DFT results

With LDA, we obtain for an orthorhombic palladium monosilicide(001) slab (6.0 Å film) a density of states within about 0.2 eV of the Fermi level of 0.467 states/eV per atom.
Calculations on a 2D sheet of Se1 Te1 Ti1 (#156) (3 layers) with LDA yield a cleavage energy of 0.28 J/m2.
Calculations on a (110) slab of GaSb (gallium(III) antimonide) (11.0 Å film) with PBE yield an electron affinity of 4.06 eV. Measurements on it find an electron affinity of 4.06 eV (single crystal, (110) face, photoelectric threshold minus gap).
Calculations on the V_Si^{0} defect (next to 4 Ni) in Co1 Ni3 Si8 (#47) (24-atom cell) with PBEsol yield a density of states within about 0.4 eV of the Fermi level of 0.261 states/eV per atom.
With PBE, we obtain for the Ta_Si^{0} defect (site 3 of 8) in ordered Hf0.5Ti0.5TaSi4 (#6) (24-atom cell) a density of states within about 0.4 eV of the Fermi level of 0.441 states/eV per atom.
With r²SCAN, we obtain for the V_Si^{0} defect in ordered Hf0.5Zr0.5SiO4 (#12) (36-atom cell) a net spin moment of the cell of 4 μB and a largest spin moment on one atom of 1.618 μB.
With LDA, we obtain for a Ga1 In1 O3(0001) slab (#148) (14.1 Å film) an ionization energy of 6.65 eV.
With HSE06, we obtain for ordered CuIn0.5Al0.5O2 (#164) a theoretical band gap of 2.10 eV.